Simulation summary

At the DFT-PBEsol level, CaScGa [P4/nmm, tetragonal] shows a bulk modulus K of 44 GPa.